Simulation summary

Crystal & System & Functional & IAO charge on Fe [e] & Mean intrinsic atomic orbital charge per pyrazole ligand [e] & Average intrinsic atomic orbital (IAO) charge per coordinated water molecule [e] & net atomic charge of the most positive H from IAO population analysis [e] & N_α − N_β on Fe \\
\hline
aqueous [Fe(C₃H₄N₂)₂(H₂O)₄]²⁺ ion & octahedral, quintet, ligand bound by 2 ring N, protonated at ring N ×2; ligand, in any protonation state: pyrazole & ωB97M-V/SMD//B3LYP-D4 with no outer waters & 1.41 & 0.12 & 0.09 & 0.435 & 3.79 \\